La<sub>5</sub>InAl<sub>4</sub> in P4/mmm by r2SCAN meta-GGA → reflectance (λ = 450 nm) 69 %, reflectance (λ = 550 nm) 57 %, reflectance (λ = 633 nm) 58 %, reflectance (λ = 650 nm) 60 %
Ca<sub>3</sub>Pd<sub>4</sub>Sb<sub>4</sub> in Immm by r2SCAN meta-GGA → reflectance (λ = 450 nm) 38 %, reflectance (λ = 550 nm) 34 %, reflectance (λ = 633 nm) 39 %, reflectance (λ = 650 nm) 38 %
Ca<sub>2</sub>RhAu<sub>3</sub>Ga<sub>4</sub> in P-4m2 by r2SCAN meta-GGA → reflectance (λ = 450 nm) 54 %, reflectance (λ = 550 nm) 66 %, reflectance (λ = 633 nm) 68 %, reflectance (λ = 650 nm) 68 %
FeRhAu in Cmcm by r2SCAN meta-GGA → reflectance (λ = 450 nm) 57 %, reflectance (λ = 550 nm) 60 %, reflectance (λ = 633 nm) 61 %, reflectance (λ = 650 nm) 61 %
Mg<sub>2</sub>Zr<sub>2</sub>NiPtZn<sub>2</sub> in P-4m2 by r2SCAN meta-GGA → reflectance (λ = 450 nm) 47 %, reflectance (λ = 550 nm) 48 %, reflectance (λ = 633 nm) 48 %, reflectance (λ = 650 nm) 49 %
SrLaSn<sub>2</sub> in P4/mmm by r2SCAN meta-GGA → reflectance (λ = 450 nm) 53 %, reflectance (λ = 550 nm) 52 %, reflectance (λ = 633 nm) 54 %, reflectance (λ = 650 nm) 54 %
InGa in C2/m by r2SCAN meta-GGA → reflectance (λ = 450 nm) 84 %, reflectance (λ = 550 nm) 83 %, reflectance (λ = 633 nm) 81 %, reflectance (λ = 650 nm) 80 %
ZrTaGa in Ima2 by r2SCAN meta-GGA → reflectance (λ = 450 nm) 52 %, reflectance (λ = 550 nm) 51 %, reflectance (λ = 633 nm) 52 %, reflectance (λ = 650 nm) 53 %
Sr<sub>2</sub>FeTiO<sub>6</sub> in Fm-3m by r2SCAN+U → reflectance (λ = 450 nm) 17 %, reflectance (λ = 550 nm) 10 %, reflectance (λ = 633 nm) 6 %, reflectance (λ = 650 nm) 6 %
Sr<sub>3</sub>Mg<sub>7</sub>Zn<sub>2</sub> in R-3m by r2SCAN meta-GGA → reflectance (λ = 450 nm) 62 %, reflectance (λ = 550 nm) 70 %, reflectance (λ = 633 nm) 73 %, reflectance (λ = 650 nm) 74 %
Mg2Rh3Al5 in C2/c by r2SCAN meta-GGA → reflectance (λ = 450 nm) 49 %, reflectance (λ = 550 nm) 53 %, reflectance (λ = 633 nm) 56 %, reflectance (λ = 650 nm) 56 %
Dy2CuGe6 in Amm2 by r2SCAN meta-GGA → reflectance (λ = 450 nm) 60 %, reflectance (λ = 550 nm) 62 %, reflectance (λ = 633 nm) 63 %, reflectance (λ = 650 nm) 63 %
Ba3AgTe2O9 in P-3m1 by r2SCAN meta-GGA → reflectance (λ = 450 nm) 18 %, reflectance (λ = 550 nm) 14 %, reflectance (λ = 633 nm) 15 %, reflectance (λ = 650 nm) 14 %
YScTa<sub>2</sub>Ge<sub>2</sub> in P4mm by r2SCAN meta-GGA → reflectance (λ = 450 nm) 48 %, reflectance (λ = 550 nm) 48 %, reflectance (λ = 633 nm) 49 %, reflectance (λ = 650 nm) 49 %
TmRhSn in P-62m by r2SCAN meta-GGA → reflectance (λ = 450 nm) 46 %, reflectance (λ = 550 nm) 46 %, reflectance (λ = 633 nm) 43 %, reflectance (λ = 650 nm) 43 %
ScRuPdAl in P4mm by r2SCAN meta-GGA → reflectance (λ = 450 nm) 41 %, reflectance (λ = 550 nm) 47 %, reflectance (λ = 633 nm) 55 %, reflectance (λ = 650 nm) 56 %
CdBiSb in P1 by r2SCAN+rVV10 → reflectance (λ = 450 nm) 73 %, reflectance (λ = 550 nm) 73 %, reflectance (λ = 633 nm) 75 %, reflectance (λ = 650 nm) 75 %
Hf3NiBe2Al3 in P-62m by r2SCAN meta-GGA → reflectance (λ = 450 nm) 56 %, reflectance (λ = 550 nm) 55 %, reflectance (λ = 633 nm) 57 %, reflectance (λ = 650 nm) 57 %
RhPt<sub>3</sub>Sb<sub>8</sub> in R-3 by r2SCAN meta-GGA → reflectance (λ = 450 nm) 58 %, reflectance (λ = 550 nm) 57 %, reflectance (λ = 633 nm) 55 %, reflectance (λ = 650 nm) 55 %
MoMnAl<sub>2</sub> in P4mm by r2SCAN meta-GGA → reflectance (λ = 450 nm) 58 %, reflectance (λ = 550 nm) 57 %, reflectance (λ = 633 nm) 56 %, reflectance (λ = 650 nm) 56 %
MgCuAl in Cmcm by r2SCAN meta-GGA → reflectance (λ = 450 nm) 71 %, reflectance (λ = 550 nm) 68 %, reflectance (λ = 633 nm) 67 %, reflectance (λ = 650 nm) 66 %
MgPt<sub>5</sub>Si in P4/mmm by r2SCAN meta-GGA → reflectance (λ = 450 nm) 62 %, reflectance (λ = 550 nm) 59 %, reflectance (λ = 633 nm) 56 %, reflectance (λ = 650 nm) 58 %
ScZnSn in P6<sub>3</sub>/mmc by r2SCAN meta-GGA → reflectance (λ = 450 nm) 51 %, reflectance (λ = 550 nm) 53 %, reflectance (λ = 633 nm) 56 %, reflectance (λ = 650 nm) 57 %
ScNiRu2C in P4/mmm by r2SCAN meta-GGA → reflectance (λ = 450 nm) 50 %, reflectance (λ = 550 nm) 50 %, reflectance (λ = 633 nm) 52 %, reflectance (λ = 650 nm) 53 %